Calculated properties

an extra F atom in amorphous Ir45Ta55, mean over cells by DFT (r2SCAN) (remark: not checked against measurements; a site's energy may be too low, if the glass itself settled; a most stable site has a host atom moved to another place, and a lower one may have been missed; the search's rougher settings may have chosen the wrong site or path; an unconverged hop may be higher; a learned potential made the glass) -> ZPE correction to ED -0.01 eV